DFT results

crystal, symmetry, functional, theoretical VBM–CBM gap [eV], measured
Mg2TeS, R3m, HSE06 hybrid DFT, 2.36, -
Ca4ZnSe5, R3m, DD-r2SCANH with spin-orbit coupling, 3.22, -
alumina, Pbcn, HSE06 hybrid DFT, 7.56, "Al2O3 (sapphire, R-3c): band gap 9.25 eV"
Mg2ZnBN3, P63/mmc, HSE06 hybrid DFT, 2.09, -